Crystal & Space group & Case & Theory & Result \\
\hline
FePt$_2$Ni(110) surface & Pmmm & slab thickness = 4.3 Å & optB88-vdW & density of states within about 0.2 eV of the Fermi level 1.199 states/eV per atom; spin polarisation near the Fermi level -45.54 %; largest spin moment on one atom 3.208 μB \\
MoPt(001) surface & Pmma & slab thickness = 19.7 Å & PBE+rVV10L & density of states within about 0.2 eV of the Fermi level 0.798 states/eV per atom \\
Fe$_3$Co & Cmmm & - & DFT-PBE & density of states within about 0.2 eV of the Fermi level 0.717 states/eV per atom; mean Fermi velocity 3.596 10⁵ m/s; spin polarisation near the Fermi level -10.91 %; largest spin moment on one atom 2.549 μB \\
Ti$_4$VCN$_4$(001) surface & Immm & slab thickness = 14.9 Å & DFT-PBEsol & density of states within about 0.2 eV of the Fermi level 0.399 states/eV per atom \\